Calculated properties

The (101̄0) face of CoNi₂Zn in No. 166 (5.1-Å-thick slab) was studied in PBEsol, where its surface energy σ equals 2.22 J/m². The (101) face of CaSc₄Ga₅ in No. 123 (9.9-Å-thick slab) was studied in r²SCAN, where its surface energy σ equals 1.37 J/m². The (112̄0) face of AgZnGa in No. 156 (7.3-Å-thick slab) was studied in PBEsol, where its surface energy σ equals 0.87 J/m². The (010) face of Au₂Ag₇Ga₂ in No. 12 (8.0-Å-thick slab) was studied in HSE06 (remark: doubtful: it includes the strain energy of another functional's geometry), where its surface energy σ equals 1.03 J/m². Within r²SCAN, the (112̄0) face of dihafnium sulfide in No. 194 (5.0-Å-thick slab) is found to have a surface energy σ of 1.96 J/m². The (100) surface of NaOsO3 in Pnma (8.0 Å film) was studied in HSE06 (remark: doubtful: it includes the strain energy of another functional's geometry), where its surface energy σ equals 1.14 J/m². Within r2SCAN+SOC, the (111) surface of L12 TaRh3 in Pm-3m (13.3 Å film) is found to have a surface energy σ of 2.62 J/m². The (11-20) surface of CoPdNi4 in P3m1 (6.3 Å film) was studied in HSE06 (remark: doubtful: it includes the strain energy of another functional's geometry), where its surface energy σ equals 1.35 J/m².